Computed values

compound & space group & system & theory & remark & result \\
\hline
orthorhombic Sr$_{3}$GeO & Pnma & - & LAK & doubtful: it includes the strain energy of another functional's geometry & E$_{f}$ -1.5 eV/atom \\
tetragonal Pt$_{3}$Al & I4/mcm & $\mathrm{Ge_{Pt}}$ (site 1 of 2), sublattice concentration 1/24 & HSE06 & - & substitution energy E$_{sub}$ -0.3 eV \\
CuAl2-type Fe$_{2}$B & - & $\mathrm{Al_{B}}$, sublattice concentration 1/8 & MACE-MPA-0 (machine-learned potential) & - & substitution energy E$_{sub}$ 1.9 eV \\
hexagonal Zr$_{3}$Ti$_{3}$GaBi$_{2}$ & P-62m & - & rSCAN & - & atomic volume 21 Å³ per atom \\